DFT results

According to hybrid DFT (HSE06), Mn on Ga's site next to Sn on Ga's site in wurtzite GaN in P63mc (charge 0, spin 5/2, about C1 symmetry, nucleus: Ga with 4 N at 1.90 to 1.98 Å, 3.23 Å from the atom with the most spin, the higher in isotropic coupling's size of 2 such) (remark: the isotropic part lacks core polarization) has an A_iso(⁶⁹Ga) of 10.0 MHz and a Ga-69 dipolar hyperfine constant A_dip (A∥ = A_iso + 2A_dip) of 0.60 MHz.

According to r²SCAN-D4//ωB97X-D3(BJ), the reaction of Hf(CH3O)4 with CH3SH to form Hf(CH3O)3(CH3S) and CH3OH in the gas phase (remark: the same calculation in ωB97M-V missed its lab check on activation energies; the saddle lies below the separated products) has a ΔH‡ (298 K, singlet path, vs. separated reactants) of 0.5 kJ/mol.

According to r²SCAN+rVV10, the reaction Sn-O + H2 → Sn-H + H-O of one molecule with one Sn-O bond in amorphous ZnSnO3 (at one 2.11 Å bond picked for a low transition state, with the attacked Sn bonded to 6 O, and the leaving O to 1 Zn and 2 Sn at angles of 116° and 133° to the bond, before the molecule comes) (remark: a learned potential made the glass) has a Bader charge on the attacked Sn atom of 2.56 e and an atoms-in-molecules (AIM) net charge of the leaving oxygen of -1.29 e.

At the r²SCAN+rVV10 level, a surface Hf atom (bonded to 6 O, and to C of the adsorbate; 1.6 Å below the adsorbate-free surface's top heavy atom) beside the adsorbed product of the step O-H* + AlMe3 → O-AlMe2* + CH4 on HfO2(-111) (monoclinic, hydroxylated, 2.3 terminal OH nm⁻² + 2.3 bridging OH nm⁻²) (θ = 0.76 nm⁻²) (remark: the product may have lower forms) shows a smallest bond length d(Hf–O) of 2.02 Å, a longest Hf–O bond length of 2.26 Å and a length of the Hf-C bond to the adsorbed species of 2.85 Å.